Ta3Nb3C2N4 (Pmm2), 1 + 1 superlattice by DFT-LDA → formation energy per atom -1.33 eV/atom
η-AuSn4 (No. 68) by PET-OMAD-S (machine-learned potential) → formation energy per atom -0.11 eV/atom [expt.: AuSn4 (phase not stated): formation enthalpy = -9.25 kcal/mol (298.15 K)]
ordered CsTaSe1.5S1.5 (No. 156), (1,1) superlattice by rSCAN (remark: doubtful: it includes the strain energy of another functional's geometry) → formation energy per atom -1.26 eV/atom
Hf3ZrSiCN2 (Pm), 1 + 1 superlattice by DFT (PBEsol) → formation energy per atom -1.15 eV/atom
CoRuO3 (No. 161) by WC (remark: not the ground state; doubtful) → formation energy per atom -1.00 eV/atom
vacancy-ordered double perovskite Cs2SnBr6 (No. 225) by DFT (r2SCAN) → formation energy per atom -1.57 eV/atom
PdPtGeSi (No. 6), (1,1) superlattice by WC (remark: doubtful: it includes the strain energy of another functional's geometry) → formation energy per atom -0.54 eV/atom
YNbN2S (P-6m2) by DFT (PBEsol) → formation energy per atom -1.50 eV/atom
ordered BaSn0.5Ge0.5O3 (No. 123), (1,1) superlattice by PBEsol+D3(BJ) (remark: doubtful: it includes the strain energy of another functional's geometry) → formation energy per atom -2.37 eV/atom
Mg2AuAgZn2 (No. 187) by MACE-MPA-0 (machine-learned potential) → formation energy per atom -0.26 eV/atom
HfMoCN (P-3m1), 2 + 2 superlattice by PET-OMAD-S (machine-learned potential) → formation energy per atom -0.60 eV/atom
hexagonal Gd2O3 (No. 164) by MACE-MPA-0 (machine-learned potential) → formation energy per atom -3.59 eV/atom [expt.: Gd2O3 (Ia-3): formation enthalpy = -1817.1 kJ/mol (298 K)]